Simulation summary

1. gallium(II) sulfide (space group P-6m2, No. 187): r2SCAN+rVV10 m*_DOS (electrons) 2.6 m0, conduction band effective density of states N_c at 300 K 1.1e+20 cm⁻³, energy distance from the lowest conduction band to the next 0.00 eV, m_h* 0.53 m0, hole density-of-states effective mass 1.1 m0, N_V (300 K) 3e+19 cm⁻³
2. VIrP (space group Pnma): r2SCAN m*_DOS (electrons) 2.3 m0, conduction band effective density of states N_c at 300 K 8.5e+19 cm⁻³, spacing of the two lowest conduction bands in the spin channel of the CBM 0.33 eV, m_h* 1.1 m0, hole density-of-states effective mass 2.0 m0, N_V (300 K) 7.2e+19 cm⁻³
3. BaLaCuTe3 (space group Pnma): r2SCAN+rVV10 m*_DOS (electrons) 0.61 m0, conduction band effective density of states N_c at 300 K 1.2e+19 cm⁻³, energy distance from the lowest conduction band to the next 0.26 eV, m_h* 0.86 m0, hole density-of-states effective mass 1.0 m0, N_V (300 K) 2.6e+19 cm⁻³
4. In2CeLiCl6 (space group C2/m, No. 12): r2SCAN+U m*_DOS (electrons) 21 m0, conduction band effective density of states N_c at 300 K 2.4e+21 cm⁻³, spacing of the two lowest conduction bands in the spin channel of the CBM 0.00 eV, separation between the spin-up and spin-down conduction band minima 0.38 eV, hole density-of-states effective mass 19 m0, N_V (300 K) 2.1e+21 cm⁻³
5. Ag6BaF12 (space group R-3m, No. 166): r2SCAN m*_DOS (electrons) 3.8 m0, conduction band effective density of states N_c at 300 K 1.9e+20 cm⁻³, spacing of the two lowest conduction bands in the spin channel of the CBM 0.62 eV, m_h* 0.97 m0, hole density-of-states effective mass 5.4 m0, N_V (300 K) 3.2e+20 cm⁻³
6. RhK6F12 (space group P-1, No. 2): r2SCAN m*_DOS (electrons) 19 m0, conduction band effective density of states N_c at 300 K 2e+21 cm⁻³, spacing of the two lowest conduction bands in the spin channel of the CBM 0.21 eV, separation between the spin-up and spin-down conduction band minima 2.26 eV, hole density-of-states effective mass 26 m0, N_V (300 K) 3.4e+21 cm⁻³
7. Cr4AgTl3O14 (space group C2/c, No. 15): r2SCAN m*_DOS (electrons) 9.2 m0, conduction band effective density of states N_c at 300 K 7e+20 cm⁻³, energy distance from the lowest conduction band to the next 0.00 eV, m_h* 14 m0, hole density-of-states effective mass 12 m0, N_V (300 K) 1e+21 cm⁻³
8. K6HBr5 (space group C2/m): r2SCAN+rVV10 m*_DOS (electrons) 1.0 m0, conduction band effective density of states N_c at 300 K 2.7e+19 cm⁻³, energy distance from the lowest conduction band to the next 0.90 eV, m_h* 32 m0, hole density-of-states effective mass 21 m0, N_V (300 K) 2.4e+21 cm⁻³